First-principles data

niobium nitride (#187), interstitial O diffusion, highest saddle point along the three-dimensional migration path, O adjacent to 1 N and 2 Nb by r²SCAN -> shortest O-N interatomic distance 1.67 angstrom, shortest O-Nb interatomic distance 1.95 angstrom, d(O–nearest ideal N site) 1.11 angstrom, O hop length 1.80 angstrom